DFT results

BaCu2P2 in P4/nmm, (100) surface, 8.5 Å film / HSE06 hybrid DFT / work function 3.98 eV